Computed values

HSE06 run on HfO2 layer on the (001) surface of germanium, Ge atom (bonded to 1 O at 1.86 Å, 1 Cl at 2.11 Å and 2 Ge at 2.45 to 2.49 Å; bonded to the added Cl; 0.8 Å into the Ge from the interface) at a Ge dangling bond (backed by two Ge and one O) with added Cl (charge 0; 0.1 Å into the amorphous HfO2 from the interface) in a stack (remark: one small model of the interface) finished: IAO partial charge on Ge in the ground state = 0.64 e
HSE06 run on pseudomorphic Si0.5Ge0.5 on Si(001), Ge atom (bonded to 2 Si at 2.40 to 2.41 Å and 2 Ge at 2.43 to 2.44 Å; 3.9 Å from the defect's centre; 4.9 Å into the Si0.5Ge0.5 from the interface) at a Si vacancy (charge -1; spin moment 1 μB; 2.1 Å into the Si0.5Ge0.5 from the interface) in a stack (remark: one small model of the interface) finished: IAO partial charge on Ge in the ground state = -0.06 e